Relaxed structures from a DFT study of Ni2Si (Pnma); Co2Si-type structure, axes b < a < c, in tension along [100]

They can include metastable forms, forms that only their symmetry keeps from distorting, and reference structures, such as a clean host or a free molecule. Many lattices were held, and may come from another functional.

The crystal (Ni2Si), relaxed in r2SCAN with its tensile strain held at 1% and its other strains free:
{"group": "Pnma", "cell": {"a": 4.984, "b": 3.686, "c": 6.983}, "sites": [["Ni", "4c", 0.041, 0.25, 0.7045], ["Ni", "4c", 0.1693, 0.25, 0.0603], ["Si", "4c", 0.213, 0.25, 0.3855]]}

The crystal (Ni2Si), relaxed in r2SCAN with its tensile strain held at 2.5% and its other strains free:
{"group": "Pnma", "cell": {"a": 5.058, "b": 3.668, "c": 6.954}, "sites": [["Ni", "4c", 0.0399, 0.25, 0.7977], ["Ni", "4c", 0.1669, 0.25, 0.4395], ["Si", "4c", 0.2174, 0.25, 0.1153]]}

The crystal (Ni2Si), relaxed in r2SCAN with its tensile strain held at 5% and its other strains free:
{"group": "Pnma", "cell": {"a": 5.181, "b": 3.634, "c": 6.916}, "sites": [["Ni", "4c", 0.0393, 0.25, 0.6969], ["Ni", "4c", 0.1621, 0.25, 0.0604], ["Si", "4c", 0.2251, 0.25, 0.3823]]}

The crystal (Ni2Si), relaxed in r2SCAN with its tensile strain held at 7.5% and its other strains free:
{"group": "Pnma", "cell": {"a": 5.304, "b": 3.599, "c": 6.871}, "sites": [["Ni", "4c", 0.0393, 0.25, 0.8101], ["Ni", "4c", 0.1568, 0.25, 0.4402], ["Si", "4c", 0.2327, 0.25, 0.121]]}

The crystal (Ni2Si), relaxed in r2SCAN with its tensile strain held at 10% and its other strains free:
{"group": "Pnma", "cell": {"a": 5.428, "b": 3.56, "c": 6.825}, "sites": [["Ni", "4c", 0.0378, 0.25, 0.682], ["Ni", "4c", 0.152, 0.25, 0.0591], ["Si", "4c", 0.2401, 0.25, 0.3753]]}

The crystal (Ni2Si), relaxed in r2SCAN with its tensile strain held at 3.75% and its other strains free:
{"group": "Pnma", "cell": {"a": 5.119, "b": 3.652, "c": 6.933}, "sites": [["Ni", "4c", 0.0391, 0.25, 0.6993], ["Ni", "4c", 0.1648, 0.25, 0.0604], ["Si", "4c", 0.2218, 0.25, 0.3835]]}

The crystal (Ni2Si), relaxed in r2SCAN with its tensile strain held at 4.37% and its other strains free:
{"group": "Pnma", "cell": {"a": 5.15, "b": 3.644, "c": 6.924}, "sites": [["Ni", "4c", 0.0391, 0.25, 0.6981], ["Ni", "4c", 0.1635, 0.25, 0.0604], ["Si", "4c", 0.2235, 0.25, 0.3829]]}

The crystal (Ni2Si), relaxed in r2SCAN with its tensile strain held at 6.22% and its other strains free:
{"group": "Pnma", "cell": {"a": 5.241, "b": 3.617, "c": 6.893}, "sites": [["Ni", "4c", 0.0392, 0.25, 0.6938], ["Ni", "4c", 0.1599, 0.25, 0.0602], ["Si", "4c", 0.229, 0.25, 0.3808]]}

The crystal (Ni2Si), relaxed in r2SCAN with its tensile strain held at 6.86% and its other strains free:
{"group": "Pnma", "cell": {"a": 5.273, "b": 3.607, "c": 6.884}, "sites": [["Ni", "4c", 0.0392, 0.25, 0.6921], ["Ni", "4c", 0.1585, 0.25, 0.06], ["Si", "4c", 0.2309, 0.25, 0.38]]}

The crystal (Ni2Si), relaxed in r2SCAN with its tensile strain held at 7.18% and its other strains free:
{"group": "Pnma", "cell": {"a": 5.289, "b": 3.602, "c": 6.878}, "sites": [["Ni", "4c", 0.0393, 0.75, 0.6911], ["Ni", "4c", 0.1576, 0.75, 0.06], ["Si", "4c", 0.2317, 0.75, 0.3795]]}

The crystal (Ni2Si), relaxed in r2SCAN with its tensile strain held at 6.58% and its other strains free:
{"group": "Pnma", "cell": {"a": 5.259, "b": 3.612, "c": 6.887}, "sites": [["Ni", "4c", 0.0392, 0.25, 0.6929], ["Ni", "4c", 0.1592, 0.25, 0.0601], ["Si", "4c", 0.23, 0.25, 0.3804]]}

The crystal (Ni2Si), relaxed in PBEsol with its tensile strain held at 1% and its other strains free:
{"group": "Pnma", "cell": {"a": 4.969, "b": 3.691, "c": 6.989}, "sites": [["Ni", "4c", 0.0411, 0.75, 0.7064], ["Ni", "4c", 0.1703, 0.75, 0.0609], ["Si", "4c", 0.2109, 0.75, 0.3867]]}

The crystal (Ni2Si), relaxed in PBEsol with its tensile strain held at 2.5% and its other strains free:
{"group": "Pnma", "cell": {"a": 5.043, "b": 3.673, "c": 6.963}, "sites": [["Ni", "4c", 0.0401, 0.25, 0.7042], ["Ni", "4c", 0.1678, 0.25, 0.0612], ["Si", "4c", 0.2152, 0.25, 0.3861]]}

The crystal (Ni2Si), relaxed in PBEsol with its tensile strain held at 5% and its other strains free:
{"group": "Pnma", "cell": {"a": 5.166, "b": 3.641, "c": 6.918}, "sites": [["Ni", "4c", 0.0391, 0.75, 0.1995], ["Ni", "4c", 0.1635, 0.75, 0.5611], ["Si", "4c", 0.2226, 0.75, 0.884]]}

The crystal (Ni2Si), relaxed in PBEsol with its tensile strain held at 6.25% and its other strains free:
{"group": "Pnma", "cell": {"a": 5.228, "b": 3.624, "c": 6.898}, "sites": [["Ni", "4c", 0.0388, 0.75, 0.8035], ["Ni", "4c", 0.1611, 0.75, 0.4391], ["Si", "4c", 0.2264, 0.75, 0.1174]]}

The crystal (Ni2Si), relaxed in PBEsol with its tensile strain held at 10% and its other strains free:
{"group": "Pnma", "cell": {"a": 5.412, "b": 3.565, "c": 6.836}, "sites": [["Ni", "4c", 0.0384, 0.75, 0.8138], ["Ni", "4c", 0.1536, 0.75, 0.4401], ["Si", "4c", 0.2372, 0.75, 0.1226]]}

The crystal (Ni2Si), relaxed in PBEsol with its tensile strain held at 8.75% and its other strains free:
{"group": "Pnma", "cell": {"a": 5.351, "b": 3.586, "c": 6.857}, "sites": [["Ni", "4c", 0.0386, 0.25, 0.69], ["Ni", "4c", 0.156, 0.25, 0.0603], ["Si", "4c", 0.2337, 0.25, 0.3793]]}

The crystal (Ni2Si), relaxed in PBEsol with its tensile strain held at 7.5% and its other strains free:
{"group": "Pnma", "cell": {"a": 5.289, "b": 3.606, "c": 6.879}, "sites": [["Ni", "4c", 0.0388, 0.75, 0.1934], ["Ni", "4c", 0.1585, 0.75, 0.5606], ["Si", "4c", 0.23, 0.75, 0.881]]}

The crystal (Ni2Si), relaxed in PBEsol with its tensile strain held at 6.88% and its other strains free:
{"group": "Pnma", "cell": {"a": 5.259, "b": 3.615, "c": 6.888}, "sites": [["Ni", "4c", 0.0388, 0.75, 0.6949], ["Ni", "4c", 0.1598, 0.75, 0.0607], ["Si", "4c", 0.2283, 0.75, 0.3818]]}

The crystal (Ni2Si), relaxed in RPBE with its tensile strain held at 1% and its other strains free:
{"group": "Pnma", "cell": {"a": 5.124, "b": 3.744, "c": 7.097}, "sites": [["Ni", "4c", 0.0392, 0.25, 0.7013], ["Ni", "4c", 0.1673, 0.25, 0.0607], ["Si", "4c", 0.2173, 0.25, 0.3848]]}

The crystal (Ni2Si), relaxed in RPBE with its tensile strain held at 2.5% and its other strains free:
{"group": "Pnma", "cell": {"a": 5.2, "b": 3.725, "c": 7.07}, "sites": [["Ni", "4c", 0.0385, 0.25, 0.6984], ["Ni", "4c", 0.1646, 0.25, 0.0607], ["Si", "4c", 0.2219, 0.25, 0.3836]]}

The crystal (Ni2Si), relaxed in RPBE with its tensile strain held at 5% and its other strains free:
{"group": "Pnma", "cell": {"a": 5.327, "b": 3.69, "c": 7.025}, "sites": [["Ni", "4c", 0.0379, 0.25, 0.8071], ["Ni", "4c", 0.1598, 0.25, 0.4396], ["Si", "4c", 0.2293, 0.25, 0.119]]}

The crystal (Ni2Si), relaxed in RPBE with its tensile strain held at 7.5% and its other strains free:
{"group": "Pnma", "cell": {"a": 5.454, "b": 3.653, "c": 6.98}, "sites": [["Ni", "4c", 0.0374, 0.75, 0.6862], ["Ni", "4c", 0.1551, 0.75, 0.0599], ["Si", "4c", 0.2365, 0.75, 0.3779]]}

The crystal (Ni2Si), relaxed in RPBE with its tensile strain held at 10% and its other strains free:
{"group": "Pnma", "cell": {"a": 5.581, "b": 3.609, "c": 6.934}, "sites": [["Ni", "4c", 0.037, 0.25, 0.6784], ["Ni", "4c", 0.1501, 0.25, 0.0592], ["Si", "4c", 0.243, 0.25, 0.3742]]}

The crystal (Ni2Si), relaxed in RPBE with its tensile strain held at 3.75% and its other strains free:
{"group": "Pnma", "cell": {"a": 5.264, "b": 3.708, "c": 7.048}, "sites": [["Ni", "4c", 0.0381, 0.25, 0.6958], ["Ni", "4c", 0.1622, 0.25, 0.0606], ["Si", "4c", 0.2256, 0.25, 0.3824]]}

The crystal (Ni2Si), relaxed in RPBE with its tensile strain held at 4.37% and its other strains free:
{"group": "Pnma", "cell": {"a": 5.295, "b": 3.699, "c": 7.036}, "sites": [["Ni", "4c", 0.038, 0.25, 0.6944], ["Ni", "4c", 0.1611, 0.25, 0.0606], ["Si", "4c", 0.2274, 0.25, 0.3818]]}

The crystal (Ni2Si), relaxed in RPBE with its tensile strain held at 6.25% and its other strains free:
{"group": "Pnma", "cell": {"a": 5.39, "b": 3.672, "c": 7.003}, "sites": [["Ni", "4c", 0.0376, 0.25, 0.6896], ["Ni", "4c", 0.1574, 0.25, 0.0602], ["Si", "4c", 0.233, 0.25, 0.3795]]}
